At the LAK level, Si₄C₃Ge in P4̄3m shows a volume of 12.9 Å³/atom.
According to DFT-r2SCAN, MgZn₂S₂Se in P3m1 has a volume of 21.6 Å³/atom.
At the PET-OMat-S (machine-learned potential) level, La4O in Pm-3m (-2.4% biaxial strain in the (110) plane) shows a lowest zone-centre optic mode frequency (negative when imaginary) of 69.96 cm⁻¹.
According to vdW-DF3-opt1, Zr₃S₄Se₂ in P31m has a volume of 23.0 Å³/atom.
At the DFT (LDA) level, Nb₅Pd in Cmmm (+1% equibiaxial strain in (010)) shows a density of states within about 0.2 eV of the Fermi energy of 0.885 states/eV per atom.
According to r²SCAN+D4, CsLiTeCl₆ in P312 (at 8 gigapascals) has a lowest zone-centre optic mode frequency (negative when imaginary) of -64.32 cm⁻¹, an ε∞ (isotropic average) of 3.836, a long-wavelength refractive index n∞ averaged over polarisation directions of 1.959 and a birefringence n∥ − n⊥ relative to the optic axis of -0.023.
At the DFT-PBEsol level, Mo₆PtCu in Pm3̄ (remark: without LO-TO splitting) shows a highest Γ-point phonon frequency of 271 cm⁻¹.
According to DFT (LDA), V2MoCr in F-43m has a volume of 12.7 Å³/atom.
According to DFT-PBEsol, LiIn₂SbTe₂ in I4̄m2 has an elastic-constant Debye temperature TD of 165.9 K.
According to DFT-r2SCAN, VInAsF6 in P3 (on the lattice of VInSbF6) (remark: doubtful: two programs disagree under PBEsol) has a calculated bandgap energy of 1.73 eV.
At the DFT-PBEsol level, Ti3O in Cmmm shows a lowest zone-centre optic mode frequency (negative when imaginary) of 207.3 cm⁻¹, an electron-phonon interaction constant lambda of 0.259 and an electron mean free path λ (300 K) of 6.508 nm.
According to PET-OMAD-S (machine-learned potential), GaVO₄ in F4̄3m has a volume of 22.3 Å³/atom.
At the HISS level, wurtzite ZnS shows a lowest zone-centre optic mode frequency (negative when imaginary) of 75.89 cm⁻¹.
According to DFT (LDA), NaCaAsO₄ in I4̄ has an effective mass of electrons of 0.51 m_e.
At the DFT-r2SCAN level, Sr₂Bi₂O₇ in Imma (-1% equibiaxial strain in (010)) shows a lowest zone-centre optic mode frequency (negative when imaginary) of 52.82 cm⁻¹.
According to DFT-PBEsol, Heusler TiPd₂Sn has a lowest zone-centre optic mode frequency (negative when imaginary) of 90.51 cm⁻¹.
According to optB88-vdW, HfTaPdSi2 in Cm has a density of states within about 0.4 eV of the Fermi energy of 0.347 states/eV per atom.
According to DFT-HSE06, SrGeP₂O₈ in C2/m has a calculated bandgap energy of 6.48 eV.
According to DFT-PBEsol, Ti₄Co₂Al₅Ga in I4/mmm has a volume of 14.1 Å³/atom.
According to DFT-r2SCAN, Zr₃TeSe₂ in R32 has a density of 7.175 g/cm3, a mean nearest-neighbor separation of 2.789 Å, a lattice parameter along the a axis of 6.346 Å, a lattice parameter c of 11.13 Å, an average bond length from Te to its 6 closest atoms of 2.845 Å and an average bond length from Se to its 6 closest atoms of 2.800 Å.
At the WC level, WNi₄Al₃ in I4/mmm (remark: doubtful: it includes the strain energy of another functional's geometry) shows a formation energy of -0.42 eV atom⁻¹.
At the DFT-r2SCAN level, MgPbSe2 in P-3m1 shows a formation energy of -0.99 eV atom⁻¹.
According to DFT-r2SCAN, Al₃PTe₂ in I4/mmm (remark: doubtful: this method may have relaxed the cell to another structure than the given one; without LO-TO splitting) has a highest Γ-point phonon frequency of 416 cm⁻¹.
According to optB86b-vdW, Mn₃Pt in Pm3̄m has a formation energy of -0.07 eV atom⁻¹.